Computed values

| formula | space group | system | theory | result |
|---|---|---|---|---|
| PtS3Se3Sn2 | Cm | +1% isotropic strain within the (001) plane | rVV10 | strain energy per atom 1.777 meV/atom; mean in-plane stress (negative in compression) 1.188 GPa |
| InLiSSe | I212121 | [100] axis strained uniaxially by -1.5% | PBEsol | strain energy per atom 0.350 meV/atom; uniaxial stress (tension positive) -0.306 GPa |
| AsCaP3Pd2 | Imm2 | +1.2% isotropic strain within the (001) plane | PBEsol | strain energy per atom 3.408 meV/atom; mean in-plane stress (negative in compression) 2.279 GPa |
| ordered Cd0.5Zn0.5S0.5Se0.5 | Pmm2 | +1.2% isotropic strain within the (001) plane | Stillinger-Weber (force field) | strain energy per atom 2.307 meV/atom; mean in-plane stress (negative in compression) 1.286 GPa |
| AgCsRbSb | Ama2 | +1.5% isotropic strain within the (001) plane | PET-OMAD-S (machine-learned potential) | strain energy per atom 2.042 meV/atom; mean in-plane stress (negative in compression) 0.537 GPa |
| TeO3 | R-3c | -4.5% biaxial strain in the (11-20) plane | optB88-vdW | strain energy per atom 44.07 meV/atom; mean in-plane stress (negative in compression) -13.69 GPa |
| ordered CdSnAs0.5Sb1.5 | C2 | [100] axis strained uniaxially by -1.5% | SevenNet-l3i5 (machine-learned potential) | strain energy per atom 0.651 meV/atom; uniaxial stress (tension positive) -0.397 GPa |
| LaLuO8V2 | I-4m2 | +1% isotropic strain within the (001) plane | r²SCAN | strain energy per atom 1.912 meV/atom; mean in-plane stress (negative in compression) 2.141 GPa |
| Li2O4Rb2Th | C2/m | biaxially strained by +2.25% in the (010) plane, cell otherwise fixed | r2SCAN+D3(BJ)-ATM | strain energy per atom 6.738 meV/atom; mean in-plane stress (negative in compression) 2.836 GPa |
| BaMg2S2Se | Immm | [001] axis strained uniaxially by +3% | r²SCAN | strain energy per atom 5.396 meV/atom; uniaxial stress (tension positive) 2.318 GPa |
| SiCN2 | Pmn21 | +3% biaxial strain in the (001) plane | MACE-MPA-0 (machine-learned potential) | strain energy per atom 20.83 meV/atom; mean in-plane stress (negative in compression) 11.62 GPa |
| CaFHO | R3m | +0.8% isotropic strain within the (0001) plane | WC | strain energy per atom 0.636 meV/atom; mean in-plane stress (negative in compression) 1.006 GPa |